First-principles data

rev-vdW-DF2 run on single Bi adatom on the bare W termination of WC(0001) (remark: the same calculation in r2SCAN+rVV10 missed its lab check on metal adatoms) finished: E_ads (vs. isolated atom, negative = bound) = -4.258 eV
DD-PBE0 on HSE06 geometries run on ordered Hf0.5Zr0.5O2 (#7), Al_Hf-La_Hf, polar orthorhombic phase, Hf and Zr in alternate (001) planes, charge -1, spin 1/2, about C1 symmetry, nucleus: O with 1 Al at 1.88 Å, 1 Zr at 2.28 Å and 1 La at 2.60 Å, with the most spin (remark: this charge is never the stable one) finished: Fermi contact hyperfine coupling a_iso of ¹⁷O = -54.0 MHz, ¹⁷O anisotropic HFCC A_aniso (A∥ = A_iso + 2A_aniso) = -94.6 MHz, e²qQ/h for ¹⁷O = -9.61 MHz, Voronoi spin population of the atom = 0.607 electrons
HSE06 on r²SCAN geometries run on amorphous In-Zn oxide (In:Zn = 2:1), 24 Zn atoms, defect-free, quenched sample 6 (remark: such values missed their lab check; a learned potential made the glass) finished: absolute zinc-67 quadrupolar coupling C_Q averaged over all zinc atoms = 22.6 MHz, mean absolute value of C_Q (e²qQ/h) for ⁶⁷Zn in the 19 ZnO4 polyhedra = 22.0 MHz, mean absolute value of C_Q (e²qQ/h) for ⁶⁷Zn in the 4 ZnO5 polyhedra = 18.8 MHz
r²SCAN+rVV10 on rescaled r²SCAN geometries run on Pt (#225), one argon atom captured by a single vacancy (remark: not checked against measurements; run without spin, though r2SCAN would give the crystal moments; the small cell strains the interstitial, raising its energy) finished: log10 of the vacancy-to-host-atom ratio at which half of the argon is trapped at 100 °C = -76.9, log10 of the vacancy-to-host-atom ratio at which half of the argon is trapped at 400 °C = -42.2, log10 of the vacancy-to-host-atom ratio at which half of the argon is trapped at 800 °C = -26.2
HSE run on interstitial O in amorphous In-Ga-Zn-O with an In:Ga:Zn atomic ratio of 4:1:1, at a site where it sits at charge 0 as a peroxide ion, one O bonded to In at 2.15 and 2.37 Å, the other O to In at 2.15, 2.28 and 2.38 Å, EF at the CBM, referenced to ½O2 (remark: a learned potential made the glass; not checked against measurements, and a related check on crystals missed; a single hole may be bound too weakly; one site in one model; includes a lasting rearrangement of the glass) finished: formation energy at charge -1 = 0.31 eV
PBEsol with a finer k-mesh on r²SCAN+rVV10 geometries run on wurtzite AlN(0001) capacitor with short-circuited Pt(111) electrodes, 8 cation planes thick, fcc Pt strained to fit the film, abrupt single-domain model, with 1/3 H added for each outermost cation at its top interface, polarized away from the top interface (remark: not checked against measurements; an electrode reconstructed; an electrode reconstructed in the reference capacitor; includes any change in the interface's reconstruction) finished: uncorrected E_add(H) relative to the stoichiometric interface and H2 at 0 K = -0.69 eV per H added
RPBE//rev-vdW-DF2 run on SiH3N(CH3)2(ads) → N(CH3)2(ads) + SiH3(ads) on Si-terminated TiSi2(111) (C54 phase) precovered with 13.2×10¹⁴ F atoms/cm², 1.36 nm² of surface per periodic cell (remark: the layer has a lower arrangement that the search missed; the barrier may be too high, as the path starts above the reactants' lowest state; the surface itself rearranges; counts from the reactant's rearranged layer; the top may be too high, as its layer is in a higher form than the reactant's; the search may have missed a lower arrangement of the layer; may include a further rebuilding of the surface; the layer is metastable; any barrier to entering the layer is left out) finished: transition-state energy relative to the gas-phase reactant = 1.73 eV
HSE06 on r²SCAN geometries run on amorphous Ga-Zn oxide (Ga:Zn = 2:1), Zn atom (bonded to 4 O at 1.87 to 2.10 Å), defect-free, quenched sample 7 (remark: such values missed their lab check; a learned potential made the glass) finished: ⁶⁷Zn C_Q = -24.9 MHz
GGA-PBEsol run on Sb_6 cluster on a 1T-HfS2 monolayer, lowest-energy isomer identified, without surface reaction (remark: the same calculation in r2SCAN+rVV10 missed its lab check) finished: Eb = [n E_adatom/slab − E_cluster/slab − (n − 1) E_slab]/n = 1.64 eV, single-atom removal energy, referenced to an isolated adatom on the surface = 1.51 eV, Eb/n relative to isolated gas-phase atoms (positive = bound) = 2.65 eV, E_frag (4 + 2 atoms, fragments adsorbed) = 1.40 eV, E_frag (3 + 3 atoms, fragments adsorbed) = 1.26 eV
ωB97M-V//ωB97X-D3(BJ) run on gas-phase reaction Nb(OH)2F3 + H2O → Nb(OH)3F2 + HF finished: Eckart tunnelling factor κ at 100 °C for the highest TS = 1, Eckart tunnelling factor κ at 200 °C for the highest TS = 1, Eckart tunnelling factor κ at 300 °C for the highest TS = 1, Eckart tunnelling factor κ at 400 °C for the highest TS = 1
rev-vdW-DF2 run on cluster of 5 In atoms on α-cristobalite SiO2(101) terminated by 2.4 OSi(CH3)3 and 2.4 OH groups per square nanometer, lowest-energy isomer identified, without surface reaction (remark: the same calculation in r2SCAN+rVV10 missed its lab check; may include a change of the surface itself; an atom lies within the surface; rests on an intact structure that is metastable against reacting with the surface; a cluster changed between flat and heaped in this method; the flat form may be barely stable, or a saddle) finished: Eb/n relative to isolated gas-phase atoms (positive = bound) = 1.46 eV, E_frag (3 + 2 atoms, fragments adsorbed) = 2.06 eV
r²SCAN+rVV10 run on CO adsorbed on As-S dimer-terminated GaAs(100)-(2×2), adsorbed as the whole molecule, 0.78 per square nanometre (remark: a bond of the surface opens) finished: shortest bond from adsorbate C to surface As = 1.86 Å, largest Δr(C–O) upon adsorption = 0.020 Å
r²SCAN ΔSCF on r²SCAN+rVV10 geometries run on adsorbate-free (100) surface of Si0.5Ge0.5 with p(2×2)-ordered tilted dimers, C atom (in C8H13Pt; bonded to H and 2 C, and to Si of the surface) of reacted Pt(MeCp)Me3 (split into C8H13Pt (on Ge and Si) and CH3 (on Si)), surface coverage 0.82 nm⁻² (remark: its lab check passed, but had no case like this; one random arrangement of the alloy; other products may be lower) finished: binding energy Eb of the carbon 1s level with respect to the vacuum level of the surface without adsorbates (calibrated to one measured line) = 289.44 eV
optB86b-vdW run on bilayer of GaSe-type GaInTe2 (Te-In-Ga-Te from the bottom) on GaSe-type GaInTe2 (Te-Ga-In-Te from the bottom) midway between AbbA BccB and AbbA CaaC stacking, atomic planes listed from the bottom, A/B/C for anions and a/b/c for cations (remark: not checked against measurements; sensitive to the choice of valence shells) finished: total energy relative to the AbbA BccB-stacked bilayer = 21.63 meV per unit cell, vertical separation between the closest atomic planes of neighboring layers = 3.447 Å
RPBE run on Zn3 cluster on Mo(110), lowest-energy isomer identified, without surface reaction (remark: the same calculation in r2SCAN+rVV10 missed its lab check) finished: Eb = [n E_adatom/slab − E_cluster/slab − (n − 1) E_slab]/n = 0.08 eV, single-atom removal energy, referenced to an isolated adatom on the surface = 0.16 eV, energy per atom relative to the bulk metal = -0.48 eV, Eb/n relative to isolated gas-phase atoms (positive = bound) = 1.22 eV
HSE06 at r²SCAN's lattice run on wurtzite AlN, B_Al-V_N, charge +1, Cs symmetry, local vibrational mode: the highest of 2 (remark: may lie within the host's longitudinal optical band) finished: harmonic wavenumber = 978 cm⁻¹
r²SCAN molecular dynamics run on initially clean Cu(111) surface with F at a coverage of 6.1 × 10¹⁴ cm⁻², recoil ejection of Cu from the surface, single MD trajectory, 5.739 eV outward normal recoil of Cu (9 Cu-Cu, 1 Cu-F surface bonds, depth 1.44 Å below the top atom), cell area 0.66 nm², 0 K (remark: may be off, as the trajectory didn't conserve energy well) finished: potential energy gained by the system at time 123.64 fs = 4.18 eV, potential energy gained by the system at time 149.79 fs = 4.51 eV, potential energy gained by the system at time 185.75 fs = 4.93 eV
ωB97M-V/SMD//B3LYP-D4 run on the first transition state in the aqueous cleavage of the Si-N bond of Si(OPO(OH)2)(OH)2-NHSiH3 (a cluster model of nitride in phosphoric acid) by HF2⁻ with NH4⁺, 3 further explicit waters, etchant at 1 mol/L, its parts already together, associative path; at this point: Si-F forms and H transfer finished: Si-N Wiberg bond order (bond to the leaving group) = 0.52, IAO net charge q(Si) of the central atom = 1.90 e, IAO charge on the leaving N = -0.96 e, Si-F Wiberg bond order (forming bond) = 0.16
PBE0-D3(BJ)/SMD//B3LYP-D4 run on cleavage of the Si–O bond in Si(CH3)(OH)2-OSiH3, a molecular model of low-k organosilicate glass, by aqueous H3PO4, microsolvated by 6 extra waters, 1 mol/L etchant, associative route (remark: this method missed its lab check) finished: Gibbs free energy of the reactant complex relative to the separated reactants at 25 °C = 7.4 kJ/mol, Gibbs free energy of the first transition state (Si-O bond formation and 2 H transfers) relative to the separated reactants at 25 °C = 70.2 kJ/mol, free energy of the second transition state (Si–O bond breaking) relative to the isolated reactants at 25 °C = 71.1 kJ/mol, relative Gibbs energy of the post-reaction complex (25 °C, separated reactants as zero) = 22.8 kJ/mol
harmonic transition-state theory on RPBE//rev-vdW-DF2 run on reaction Ir(CH2CHCHCH2)(Cp)* → Ir(CH2CHCCH2)(Cp)* + H* on Ir(111) precovered with 7.4 O per nm², 1.61 nm² of surface per periodic cell (remark: any barrier to entering the layer is left out; may be too fast, as any rise to the separated fragments isn't counted) finished: decadic logarithm of the reactive sticking coefficient at 300 °C in the absence of blocking by the layer = -13.5
r²SCAN with HSE06 band edges run on ordered Ga0.75Al0.25P (#215), Pd_Ga center, ordered alloy (remark: a charge may not be stable) finished: q_min (lowest stable charge state) = -3 e
GGA-PBEsol run on anatase (O2Ti), Ru_i center, in the lowest-energy configuration along its migration path (remark: not checked against measurements) finished: minimum eigenvalue of the elastic dipole tensor P(q = +2), electron chemical potential at the VBM (positive for a defect that expands the host) = 8.2 eV, intermediate principal double-force moment of the defect (elastic dipole, positive = expansive), charge +2, Fermi level at the top of the valence band = 14.8 eV, P1 in the +2 charge state for EF = Ev (elastic dipole principal values ordered P1 ≥ P2 ≥ P3, positive for dilatation of the crystal) = 15.7 eV
r²SCAN+rVV10 run on ordered In0.75Al0.25As (#215), K_Al center, ordered alloy (remark: the spin is unsure) finished: unpaired-electron count n_unp at a net charge of +1 = 1, unpaired-electron count n_unp at a net charge of 0 = 2, unpaired-electron count n_unp at a net charge of -1 = 1, unpaired-electron count n_unp at a net charge of -2 = 0.0, local magnetic moment on the K atom in charge state +1, within its PAW sphere = 0.02 μ_B, local magnetic moment on the K atom in charge state 0, within its PAW sphere = 0.07 μ_B
r²SCAN run on BP (F-43m), Ga on P's site at the B core of the 30° Shockley partial, Burgers vector 1/6⟨112⟩, line along ⟨110⟩, glide plane (111), core structure: glide set, with its core atoms paired along the line, one defect per 12.8 Å of line finished: nearest-neighbor distance of Ga at the dislocation core, charge state 0 = 2.07 Å, net atomic charge of Ga at the dislocation core from Löwdin population analysis, charge state 0 = 0.34 e, separation between the most favourable binding site and the centre of the dislocation core in charge state 0 = 1.7 Å, excess Voronoi volume of its most stable site in the clean dislocation core, for charge state 0 = 11.2 %
r²SCAN ΔSCF on r²SCAN+rVV10 geometries run on adsorbate-free Rh (111) facet, Si atom (in a molecule with no bond to the surface; bonded to 3 H and N) of intact adsorbed SiH3(NiPr2), surface coverage 1.01 nm⁻² (remark: not checked against measurements; at best metastable, as a reacted form is lower) finished: initial-state part of the Si 2p3/2 shift (relative to Si bonded to 3 H and N in gaseous SiH3(NiPr2), after adding the adsorbate-free surface's work function) = 0.81 eV
ωB97M-V//r²SCAN+rVV10 run on CaF2(s) (Fm-3m), etch reaction CaF2(s) + 2 HNMe2(g) → Ca(NMe2)2(g) + 2 HF(g) (remark: only r2SCAN+rVV10 has a lab check's verdict) finished: overall reaction energy per atom removed = 7.98 eV
RPBE on rescaled r²SCAN geometries run on Ti2N (P42/mnm), Ar trapped at a vacancy of N, Ar next to 6 Ti (remark: not checked against measurements) finished: ZPE-uncorrected E_bind(Ar_i–vacancy) with attraction taken as positive = 1.02 eV, trapping energy of interstitial argon at the vacancy (positive if trapping is favourable, including r2SCAN zero-point energy) = 1.02 eV
RPBE//rev-vdW-DF2 run on Al(CH3)3* dissociation to Al(CH3)2* and CH3* on the Al-terminated Al3Ta(110) surface at a precoverage of 8.6 Cl nm⁻², 1.4 nm² of surface per periodic cell (remark: the layer has a lower arrangement that the search missed; the surface itself rearranges; counts from the reactant's rearranged layer; the top may be too high, as its layer is in a higher form than the reactant's; may include a further rebuilding of the surface; any barrier to entering the layer is left out; only an estimate, as no saddle converged) finished: transition-state energy relative to the gas-phase reactant = 1.27 eV
HSE run on HfO2 (#29), Al_Hf-Y_Hf, charge -1, spin 1/2, about C1 symmetry, nucleus: Hf with 7 O at 2.06 to 2.30 Å, 3.58 Å from the atom with the most spin (remark: this charge is never the stable one; the electron may be partly the host's own; the isotropic part lacks core polarization) finished: ¹⁷⁷Hf Fermi contact hyperfine interaction = -4.71 MHz, axial part (A∥ − A_iso)/2 of the ¹⁷⁷Hf hyperfine tensor = 0.32 MHz
HSE run on HfSiO4 (I41/amd), Al on Si's site next to N on O's site, charge +1, spin 1/2, about C1 symmetry, nucleus: Al with 3 O at 1.69 to 1.71 Å and 1 N at 1.94 Å, part of the defect, 1.94 Å from the atom with the most spin (remark: this charge is never the stable one) finished: ²⁷Al CQ = 13.5 MHz, ηQ = 0.76, Voronoi spin population of the atom = 0.001 electrons, net s-electron spin within the atom's projector augmented-wave sphere = -0.002 electrons, local p-channel spin population (PAW-sphere projection) = -0.004 electrons, atomic d spin population ρd (PAW sphere) = 0.001 electrons
r²SCAN run on B4 OZn, N_O-Na_Zn, charge -1, C3v symmetry, local vibrational mode: the highest of 2, 2-fold degenerate (remark: its lab check passed, but had no case like this) finished: harmonic wavenumber = 624 cm⁻¹, localised-mode wavenumber in the harmonic approximation for ¹⁵N rather than ¹⁴N on the defect's N site = 606 cm⁻¹
GGA-PBEsol run on monoclinic P21/c HfO2 co-doped with Sc (3.12%) and V (3.12%) on the cation sublattice, stress-free, Hf30ScVO64 SQS supercell, one configuration (remark: not checked against measurements) finished: energy difference from the polar Pca2_1 phase, E − E(Pca2_1) = -58.9 meV per formula unit